Computed values

1. Cu2InGaS4 (space group I-42m): DFT-r2SCAN shear modulus 32.4 GPa, Young's modulus 85.7 GPa, Poisson ratio 0.32, density 4.60 g/cm³, hydrostatic bulk modulus 80.1 GPa, universal anisotropy index 0.93